Formula  Space group  System  Functional  Remark  Result
Al₅Mn₂Mo  No. 139  under uniaxial strain of -1.5% in the [100] direction  HSE06  -  calculated bandgap 0.00 eV
MoPd₂Ti₃  No. 164  -  MACE-MPA-0 (machine-learned potential)  -  formation energy per atom -0.43 eV per atom
PtRh₃V₂  No. 65  -  AM05  -  density of states within about 0.2 eV of the Fermi energy 0.997 states/eV per atom
ordered Zn₂SnTe₁.₅Se₁.₅  No. 12  -  PET-OMat-S (machine-learned potential)  without LO-TO splitting  highest-frequency Γ mode without LO–TO splitting 209 cm-1
In₄Pd₂Sc₃  No. 174  -  AM05  -  density of states within about 0.2 eV of the Fermi energy 0.390 states/eV per atom
Cr₄TaW₄  No. 139  at 9 gigapascals  r²SCAN+rVV10  -  V/N 13.7 Å3/atom
W  No. 223  under uniaxial strain of +2% in the [111] direction  LAK  doubtful: the k-mesh, or the interpolation on it, may be too coarse  density of states within about 0.2 eV of the Fermi energy 0.294 states/eV per atom
Mg8SeTe7  Pmm2  +1.5% uniaxial strain along [010]  r²SCAN0  -  calculated smallest direct gap 3.974 eV
MnO₄TiV  No. 8  -  v2-sregTM  -  magnetization M 0.38 μB/atom
ordered GaTe₀.₅Se₀.₅  -  atomically thin sheet  vdW-DF-cx  doubtful  IP 5.45 eV
OsIn3  P42/mnm  -  HSEsol  -  calculated smallest direct gap 1.208 eV; reciprocal of the direction-averaged inverse hole effective mass 0.562 m0
Y2MnNi4Sb3  P-4m2  -  MACE-MPA-0 (machine-learned potential)  -  formation energy per atom -0.55 eV per atom
Bi₄Cd₅Sr  No. 164  -  PBEsol  -  calculated bandgap 0.00 eV
Cs2UO4  I4/mmm  +0.75% biaxial strain in the (001) plane  PBEsol  -  calculated bandgap 1.81 eV
V5Se2  I4/mmm  -  rVV10  -  formation energy per atom -0.33 eV per atom
S₆Ti₃V  No. 148  -  PBEsol+SOC  -  density of states within about 0.2 eV of the Fermi energy 0.578 states/eV per atom; largest atomic spin magnetic moment 1.485 Bohr magnetons; max. abs. orbital moment on a single atom 0.032 Bohr magnetons